Computed values

[a collision-limit estimate on r²SCAN-D4//PBE0-D3(BJ)] the gas-phase reaction Ag(tfac) → Ag + tfac, tfac: trifluoroacetylacetonato (remark: not checked against measurements): upper bound on log10(k∞/s⁻¹) at 200 °C = -10.6, upper bound on log10(k∞/s⁻¹) at 300 °C = -5.8, upper bound on log10(k∞/s⁻¹) at 400 °C = -2.4
[a collision-limit estimate on ωB97M-V//PBE0-D3(BJ)] gas-phase reaction NH2I → NH2 + I (remark: not checked against measurements): upper bound on log10(k∞/s⁻¹) at 200 °C = -3.1, upper bound on log10(k∞/s⁻¹) at 300 °C = 0.3, upper bound on log10(k∞/s⁻¹) at 400 °C = 2.6
[a collision-limit estimate on CCSD(T)//PBE0-D3(BJ)] the gas-phase reaction Rh(EtCp)(chd) → Rh(EtCp) + chd, chd: 1,3-cyclohexadiene (remark: not checked against measurements): upper bound on log10(k∞/s⁻¹) at 200 °C = -18.9, upper bound on log10(k∞/s⁻¹) at 300 °C = -11.8, upper bound on log10(k∞/s⁻¹) at 400 °C = -6.9
[a collision-limit estimate on ωB97M(2)//PBE0-D3(BJ)] gas-phase reaction GaMe3(NH3) → GaMe3 + NH3 (remark: not checked against measurements): upper bound on log10(k∞/s⁻¹) at 200 °C = 10.0, upper bound on log10(k∞/s⁻¹) at 300 °C = 11.2, upper bound on log10(k∞/s⁻¹) at 400 °C = 12.0
[a collision-limit estimate on ωB97M(2)//PBE0-D3(BJ)] gas-phase reaction [ZnCl(NMe2)]2 → 2 ZnCl(NMe2) (remark: not checked against measurements): upper bound on log10(k∞/s⁻¹) at 200 °C = 0.0, upper bound on log10(k∞/s⁻¹) at 300 °C = 3.4, upper bound on log10(k∞/s⁻¹) at 400 °C = 5.8
[a collision-limit estimate on r²SCAN-D4//PBE0-D3(BJ)] gas-phase reaction [Sc(OEt)3]2 → 2 Sc(OEt)3 (remark: not checked against measurements): upper bound on log10(k∞/s⁻¹) at 200 °C = -5.6, upper bound on log10(k∞/s⁻¹) at 300 °C = -0.5, upper bound on log10(k∞/s⁻¹) at 400 °C = 3.0
[a collision-limit estimate on ωB97M-V//PBE0-D3(BJ)] gas-phase reaction LaCp2(OtBu) → LaCp2 + OtBu (remark: not checked against measurements): upper bound on log10(k∞/s⁻¹) at 200 °C = -36.2, upper bound on log10(k∞/s⁻¹) at 300 °C = -26.7, upper bound on log10(k∞/s⁻¹) at 400 °C = -20.1
[a collision-limit estimate on CCSD(T)//PBE0-D3(BJ)] gas-phase reaction InMe2(OSiMe3) → InMe2 + OSiMe3 (remark: not checked against measurements): upper bound on log10(k∞/s⁻¹) at 200 °C = -27.3, upper bound on log10(k∞/s⁻¹) at 300 °C = -19.1, upper bound on log10(k∞/s⁻¹) at 400 °C = -13.4